When Fe2Co3Ge (P-3m1) (-3% uniaxial strain along [0001]) is calculated with DFT-PBEsol, the net moment is 1.6 μB/atom. We ran DFT-HSE06 on rhombohedral Sr$_{2}$FeCuO$_{6}$ (#148) (keeping the Sr$_{2}$FeAuO$_{6}$ lattice) and found that its net moment is 0.5 μB/atom. When tetragonal Co$_{4}$Ga$_{3}$Ge (#123) is calculated with DFT-r2SCAN, the net moment is 0.3 μB/atom. We ran HSEsol on D019 WCo3 (P63/mmc) (-3% uniaxial strain along [0001]) and found that its net moment is 0.6 μB/atom. When orthorhombic Co$_{5}$Al (#38) is calculated with DFT-r2SCAN, the net moment is 1.4 μB/atom. We ran vdW-DF2 on hexagonal Mn$_{3}$Si (#194) (remark: not the ground state) and found that its net moment is 1.1 μB/atom. We ran PBEsol+SOC on orthorhombic MnS (#36) and found that its net moment is 0.0 μB/atom. We ran DFT (LDA) on orthorhombic W$_{3}$Mn (#65) and found that its net moment is 0.4 μB/atom.